We ran PBEsol on Cl substituting for Ni at the Σ3 (111)[1-10] symmetric tilt boundary in fluorite NiSi$_{2}$ (one segregated atom for every 0.88 nm² of boundary) (remark: not checked against measurements; the solute relaxes over 1 Å off that site) and found that its solute segregation energy to the energetically preferred site from a substitutional site in bulk NiSi$_{2}$ (negative if bound) is -2.74 eV.